First-principles data

Compound & Case & Functional & Remark & Formation energy at the most stable site (charge +2) [eV] \\
\hline
V_O defect in amorphous InGaZnO₄ with a low density of 4.75 g/cm³ & realization no. 4 of the 168-atom cell, electron chemical potential at the CBM, atomic reference ½O₂ & DD-PBE0 & a learned potential made the glass; not checked against measurements & 3.97 \\